Calculated properties

1. polar orthorhombic (Pca21) Hf0.5Zr0.5O2, ε = -1% (biaxial), (101) film, Hf16Zr16O64 SQS supercell, uniform P reversal along the tetragonal-mediated path: r2SCAN+rVV10 average relative displacement of anions and cations on polarization reversal 0.590 Å, average effective charge carried by an anion during switching -1.97 e